Simulation summary

formula & symmetry & method & remark & energy relative to the ordered I$\bar{4}$2m structure [meV atom⁻¹] \\
\hline
AgAlMg$_{2}$S$_{4}$ & Aem2, orthorhombic & HSE06 & - & 29.79 \\
AsIn$_{4}$Sb$_{3}$ & Pc, monoclinic & HSE12s & doubtful: it includes the strain energy of another functional's geometry & 2.540 \\
In$_{4}$Sb$_{2}$SeSn & Ama2, orthorhombic & HSE06 & doubtful: it includes the strain energy of another functional's geometry & 17.23 \\
AgGaO$_{4}$Zn$_{2}$ & C2, monoclinic & SevenNet-0 (machine-learned potential) & - & 13.54 \\
Al$_{6}$HfTiTl$_{4}$ & Pmm2, orthorhombic & HSE06 & doubtful: it includes the strain energy of another functional's geometry & -0.699 \\
As$_{4}$Cd$_{2}$GeSn & Aem2, orthorhombic & MS2 & doubtful: it includes the strain energy of another functional's geometry & -2.864 \\
Cd$_{2}$CuScTe$_{4}$ & Aem2, orthorhombic & rSCAN & doubtful: it includes the strain energy of another functional's geometry & 5.150 \\
copper cadmium tin selenide & Amm2, orthorhombic & PET-OMat-S (machine-learned potential) & - & 39.87 \\
CdCu$_{2}$HfSe$_{4}$ & Ama2, orthorhombic & LDA & doubtful: it includes the strain energy of another functional's geometry & 76.48 \\
In$_{2}$Sb$_{4}$SnZn & Amm2, orthorhombic & SCAN & doubtful: it includes the strain energy of another functional's geometry & 11.70 \\
Br$_{4}$HgLi$_{2}$ & Aem2, orthorhombic & LDA & doubtful: it includes the strain energy of another functional's geometry & 17.90 \\
C$_{4}$Cu$_{4}$Lu$_{3}$Y & Cmmm, orthorhombic & r2SCAN+D3(BJ) & - & 1.906 \\
GeIr$_{6}$Sn & P4/nbm, tetragonal & vdW-DF-C09 & doubtful: it includes the strain energy of another functional's geometry & -8.368 \\
Ag3AlS4 & Pc & PBEsol+D3 & doubtful: it includes the strain energy of another functional's geometry & 8.269 \\
MgGa2SiAs4 & Ama2 & LDA & doubtful: it includes the strain energy of another functional's geometry & 40.50 \\
Cd$_{2}$GeSe$_{4}$ & Aem2, orthorhombic & LDA & doubtful: it includes the strain energy of another functional's geometry & 32.49 \\